1. orthorhombic Rb$_2$CaCdSb$_2$ (space group Ibam, #72): HSE06 calculated E$_{gap}$ 1.73 eV
2. cubic La$_2$Fe$_2$O$_7$ (space group Fd-3m, #227): r2SCAN+U calculated E$_{gap}$ 0.00 eV
3. tetragonal Rh$_2$Al$_3$ (space group I4/mmm, #139): r²SCAN calculated E$_{gap}$ 0.00 eV
4. monoclinic CaSbS$_2$Br (space group C2/m, #12): HSE06 calculated E$_{gap}$ 2.28 eV
5. CsCeCdSe3 (space group Cmcm): HSE06 calculated E$_{gap}$ 3.11 eV [experimental value: band gap = 2.4 eV (orthorhombic)]
6. triclinic C$_{26}$H$_{22}$N$_4$O$_2$ (space group P-1, #2): r2SCAN+rVV10 calculated E$_{gap}$ 2.00 eV
7. InSbBr6 (space group C2): HSE06 calculated E$_{gap}$ 2.95 eV
8. rhombohedral ZrHTeI (space group R3m, #160): HSE06 calculated E$_{gap}$ 1.84 eV
9. WRh2Pt2 (space group C2/m): r²SCAN calculated E$_{gap}$ 0.00 eV
10. orthorhombic Gd$_3$CO$_2$ (space group Immm, #71): r²SCAN calculated E$_{gap}$ 0.00 eV
11. tetragonal FePt$_9$In$_2$ (space group P4/mmm, #123): HSE06 calculated E$_{gap}$ 0.00 eV
12. orthorhombic Cu$_6$AlSn (space group Pmm2, #25): r²SCAN calculated E$_{gap}$ 0.00 eV
13. monoclinic SrAl$_2$As$_2$ (space group P2/m, #10): r²SCAN calculated E$_{gap}$ 0.78 eV
14. Rb3BaMn2F9 (space group P-3m1): HSE06 calculated E$_{gap}$ 4.72 eV
15. Sr2GaIrO6 (space group P21/c): HSE06 calculated E$_{gap}$ 1.36 eV
16. Hf4ON (space group I41md): r²SCAN calculated E$_{gap}$ 0.00 eV